The (110) surface plane of orthorhombic CoNiSi in Pnma (7.3 Å thick) was studied in PBEsol, where its net moment equals 0.1 μB per atom.